Calculated properties

CaMgY4O8 (Amm2) by r2SCAN+D3(BJ) -> V/N 14 Å³ per atom
Ba₃As₂P₄N₈O₆ (P1̄, No. 2) by DFT (r2SCAN) -> calculated lowest direct band-gap energy E_dir 4.302 eV
B3 aluminium phosphide, +3% biaxial strain in the (111) plane, other dimensions held by GFN1-xTB (tight binding) -> E_strain 18.50 meV per atom, mean in-plane normal stress in the tension-positive convention 4.348 GPa
Cs₂KAc₃Te₆ (C2/m, No. 12) by DFT (r2SCAN) -> static dielectric constant ε0 11
InGa3Sb4 (Pm) by hybrid DFT (HSE06) -> calculated band gap Eg 0.3 eV; vs experiment: Ga0.75In0.25Sb (alloy, F-43m): band gap 0.5 eV (polycrystal, 300 K, electrical and optical)
Cu₂InSnSb₂ (R3m, No. 160), on the lattice of Au2InSnSb2 by PET-OMat-S (machine-learned potential) (remark: without LO-TO splitting) -> highest phonon wavenumber at q = 0 (without LO–TO splitting) 96 cm-1
indium monosulfide (InS) (Pnnm, No. 58), +1% biaxial strain in the (001) plane by r2SCAN+D3(BJ) -> lowest zone-center optical phonon frequency (negative if imaginary) 43.02 cm-1, average ε∞ 8.269, orientationally averaged refractive index in the long-wavelength limit 2.876
LaHfAs₂ (R3̄m, No. 166) by hybrid DFT (HSE06) -> density of states N(E) averaged over approximately EF ± 0.2 eV 0.336 states/eV per atom, Fermi velocity averaged over the Fermi surface 7.247 10⁵ m/s
SnHf₂S₂Se₄ (C2, No. 5) by r2SCAN+D3(BJ) -> V/N 25 Å³ per atom
Sr₂Mo₄Si₃GeC₂ (I4mm, No. 107) by vdW-DF-cx (remark: doubtful: it includes the strain energy of another functional's geometry) -> enthalpy of mixing ΔH_mix from the P4/mmm end members SrMo₂Si₂C and SrMo₂Ge₂C -0.871 meV per atom
nickel germanide (NiGe) (P4/nmm, No. 129), -3% biaxial strain in the (110) plane by DFT (LDA) -> density of states N(E) averaged over approximately EF ± 0.2 eV 0.339 states/eV per atom, Fermi velocity averaged over the Fermi surface 5.470 10⁵ m/s
HfTa₂W₃C₆ (P4/mmm, No. 123) by PET-MAD-S 1.6 (machine-learned potential) (remark: without LO-TO splitting) -> highest phonon wavenumber at q = 0 (without LO–TO splitting) 672 cm-1
CdZnO₂ (P4̄m2, No. 115) by hybrid DFT (HSE06) -> calculated lowest direct band-gap energy E_dir 1.456 eV
Ca₂Au₂CoNiP₄ (C222, No. 21) by DFT-PBEsol (remark: doubtful: the cell isn't fully relaxed) -> density of states N(E) averaged over approximately EF ± 0.2 eV 0.502 states/eV per atom, largest local magnetic moment (spin contribution) 0.000 μ_B
MgCd₃Hg₂S₆ (P3m1, No. 156), +1.6% uniaxial strain along [11-20] by hybrid DFT (HSE06) -> lowest zone-center optical phonon frequency (negative if imaginary) 23.60 cm-1
Zr₂HfN₃ (Immm, No. 71) by SOGGA -> calculated band gap Eg 0.0 eV
Hf2WCu (P4/mmm), on the lattice of Ti2WCu by DFT (LDA) -> density of states N(E) averaged over approximately EF ± 0.2 eV 0.722 states/eV per atom, Fermi velocity averaged over the Fermi surface 4.760 10⁵ m/s
Sn₂Se₂S (Pm, No. 6) by hybrid DFT (HSE06) -> density of states N(E) averaged over approximately EF ± 0.4 eV 0.358 states/eV per atom
LaNi₃Cu₂ (P6/mmm, No. 191) by DFT (r2SCAN) -> bulk resistivity at room temperature 18 micro-ohm cm
In₅GaS₈ (I4̄, No. 82), at 2 GPa by PET-OMAD-S (machine-learned potential) (remark: without LO-TO splitting) -> highest phonon wavenumber at q = 0 (without LO–TO splitting) 328 cm-1
GeSi7 (P-4m2), -3% uniaxial strain along [001] by DFT (r2SCAN) -> E_strain 7.478 meV per atom, longitudinal stress in uniaxial tension (+) or compression (−) -3.796 GPa
PbSi₆C (P4̄2m, No. 111) by DFT (LDA) -> enthalpy of formation 0.4 eV/atom
3C-silicon carbide by PET-OMAD-S (machine-learned potential) -> isotropic shear modulus μ (Hill approximation) 173.3 GPa, Young's modulus (Voigt–Reuss–Hill average) 408.7 GPa, ΔE (vs. P63mc phase) -2.91 meV per atom, VRH Poisson's ratio 0.179, empirically estimated Vickers hardness 26.16 GPa, aggregate compressional wave velocity VP 11.74 km s⁻¹; vs experiment: shear modulus 191 GPa (β), Young's modulus 420 GPa (β), Poisson's ratio 0.17 (β), Vickers hardness 2540 kgf/mm² (β, polycrystal, CVD, 1 kg load), longitudinal speed of sound 11.2 km/s (cubic)
lead metasilicate (PbSiO₃) (Pm3̄m, No. 221) by B3PW91 (remark: without LO-TO splitting) -> highest phonon wavenumber at q = 0 (without LO–TO splitting) 564 cm-1
barium metaniobate (BaNb₂O₆) (C2/m, No. 12), -2.4% uniaxial strain along [001], other dimensions held by optB88-vdW -> E_strain 4.511 meV per atom, longitudinal stress in uniaxial tension (+) or compression (−) -3.997 GPa
Al₃AsSb₂ (P4̄m2, No. 115) by DFT (r2SCAN) (remark: without LO-TO splitting) -> highest phonon wavenumber at q = 0 (without LO–TO splitting) 357 cm-1
Ba₂SrRuO₆ (R3̄, No. 148) by HISS (remark: not the ground state) -> magnetic moment 0.2 μB per atom
4H-zinc sulphide, +6.75% shear strain between [1-100] and [11-20] by r2SCAN+D3(BJ) -> static dielectric constant ε0 8; vs experiment: unstrained ZnS (sphalerite, F-43m): static permittivity 7.9 (at radio frequency)
TiNb₅ (C2/m, No. 12) by r2SCAN-L -> V/N 18 Å³ per atom
BaSrCa₂Sb₂O (I4mm, No. 107) by TASK -> reciprocal of the direction-averaged inverse hole effective mass 0.339 m₀
Y2RuSi (P4/mmm) by MACE-MPA-0 (machine-learned potential) -> V/N 21 Å³ per atom
cubic Laves phase TiCo₂ by hybrid DFT (HSE06) -> density of states N(E) averaged over approximately EF ± 0.2 eV 1.004 states/eV per atom